According to DFT (r2SCAN), orthorhombic Cr2Ni3B6 (Amm2, no. 38) has a net magnetic moment μ of 0.0 μ_B/atom. At the DFT (r2SCAN) level, monoclinic LiScCl3 (C2/c, no. 15) shows a net magnetic moment μ of 0.0 μ_B/atom. At the r2SCAN+U level, tetragonal FeMoO4 (I4_1md, no. 109) shows a net magnetic moment μ of 0.0 μ_B/atom. According to DFT (PBE), Sn3(PO4)F3 (R3) has a net magnetic moment μ of 0.0 μ_B/atom. At the DFT (PBE) level, CaY2SnO6 (P-1) shows a net magnetic moment μ of 0.0 μ_B/atom. According to hybrid DFT (HSE06), monoclinic WSb2O6 (Pc, no. 7) has a net magnetic moment μ of 0.0 μ_B/atom. At the DFT (r2SCAN) level, cubic LiRuGa2 (Fm-3m, no. 225) shows a net magnetic moment μ of 0.0 μ_B/atom. According to r2SCAN+rVV10, hexagonal RbYTe2 (P6_3/mmc, no. 194) has a net magnetic moment μ of 0.0 μ_B/atom. At the DFT (r2SCAN) level, L12 NbRu3 (Pm-3m) shows a net magnetic moment μ of 0.0 μ_B/atom. According to hybrid DFT (HSE06), Li2BaCu2P2 (P63/mmc) has a net magnetic moment μ of 0.0 μ_B/atom. According to DFT (r2SCAN), rhombohedral LiLaTe2 (R-3m, no. 166) has a net magnetic moment μ of 0.0 μ_B/atom. At the DFT (r2SCAN) level, tetragonal CuAl2PN4 (I-4, no. 82) shows a net magnetic moment μ of 0.0 μ_B/atom. At the r2SCAN+rVV10 level, hexagonal Sc2CS (P6_3/mmc, no. 194) shows a net magnetic moment μ of 0.0 μ_B/atom. At the DFT (r2SCAN) level, monoclinic KAsSe2 (Cc, no. 9) shows a net magnetic moment μ of 0.0 μ_B/atom. According to DFT (r2SCAN), monoclinic Na3TiF6 (P2_1/c, no. 14) (remark: the magnetic order is undecided) has a net magnetic moment μ of 0.1 μ_B/atom. According to DFT (r2SCAN), orthorhombic HfMn2B4 (Immm, no. 71) has a net magnetic moment μ of 0.7 μ_B/atom. According to DFT (r2SCAN), MgMn2As2 (P42/nmc) has a net magnetic moment μ of 0.0 μ_B/atom. At the hybrid DFT (HSE06) level, TlBa2NbO6 (Amm2) shows a net magnetic moment μ of 0.0 μ_B/atom. At the r2SCAN+U level, trigonal CuCoF6 (P-31c, no. 163) shows a net magnetic moment μ of 0.2 μ_B/atom. According to hybrid DFT (HSE06), orthorhombic LaYAl2O6 (Imm2, no. 44) has a net magnetic moment μ of 0.0 μ_B/atom. At the r2SCAN+rVV10 level, rhombohedral TiFe7Si2 (R-3m, no. 166) shows a net magnetic moment μ of 1.0 μ_B/atom. At the DFT (r2SCAN) level, trigonal CsTl2F3 (P-3m1, no. 164) shows a net magnetic moment μ of 0.0 μ_B/atom. According to r2SCANh, trigonal LaZrN2Cl (P3m1, no. 156) has a net magnetic moment μ of 0.0 μ_B/atom. At the r2SCAN+U level, VTcCl6 (R3) shows a net magnetic moment μ of 0.0 μ_B/atom. According to r2SCAN+U, tetragonal Li3Mn2In3O8 (P-4m2, no. 115) has a net magnetic moment μ of 0.0 μ_B/atom. According to DFT (r2SCAN), hexagonal Sc2RhAl3 (P6_3/mmc, no. 194) has a net magnetic moment μ of 0.1 μ_B/atom. At the DFT (r2SCAN) level, SiAs2O4 (P42/m) shows a net magnetic moment μ of 0.0 μ_B/atom. At the DFT (r2SCAN) level, cubic Cs2YInCl6 (Fm-3m, no. 225) shows a net magnetic moment μ of 0.0 μ_B/atom. At the DFT (PBE) level, BaCeO3 (R-3) shows a net magnetic moment μ of 0.0 μ_B/atom. At the DFT (r2SCAN) level, tetragonal SrNi2GeP (P4/nmm, no. 129) shows a net magnetic moment μ of 0.0 μ_B/atom. At the r2SCAN+rVV10 level, NaFeSb (P4/nmm) shows a net magnetic moment μ of 0.0 μ_B/atom. According to r2SCAN+rVV10, rhombohedral Y4P3 (R-3m, no. 166) has a net magnetic moment μ of 0.0 μ_B/atom.